First-principles data

Br-covered Al₃Ta(110) surface with Al termination (atomic Br adlayer), A = 1.4 nm² by rev-vdW-DF2 (remark: the surface itself rearranges; at best metastable in rev-vdW-DF2; may be far too high, as forms that rebuild the surface were set aside) => work function of the adsorbate-covered surface at 9.3 per nm² 5.14 eV, mean atoms-in-molecules (Bader) net charge per adsorbate at 9.3 per square nanometre -0.77 e